* Si_Al defect near the interface between amorphous Al2O3 and the amorphous SiO2 beneath it, 0.1 Å from interface 2 in a-Al2O3, coordinated by 4 O: HISS (remark: one site in one model; includes a wider rearrangement of the stack; not converged with the cell's size; the same calculation in HSE06 missed its lab check) transition level above valence band of amorphous Al2O3 (+1/-1) 5.29 eV
* Si vacancy near the interface of Al2O3 on the (0001) face of 4H-SiC, Al2O3 on Si-face 4H-SiC(0001), interface 1, 3.3 Å deep in the 4H-SiC, site with 4 C neighbours: hybrid DFT (HSE06) (remark: one site in one model; this method missed its lab check) transition level above valence band of amorphous Al2O3 (-2/-3) 4.28 eV, transition level below conduction band of amorphous Al2O3 (-2/-3) 1.15 eV
* H interstitial in the interfacial region of Al2O3 on As-terminated (001) GaAs, in GaAs, 1.0 Å from interface 2 (lower As-terminated GaAs(001) face/Al2O3), bonded to 1 As for q = +1 and 1 As for q = -1: hybrid DFT (HSE06) (remark: one site in one model; a metastable level; this method missed its lab check) transition level above valence band of amorphous Al2O3 (0/-1) 4.25 eV, transition level below conduction band of amorphous Al2O3 (0/-1) 1.18 eV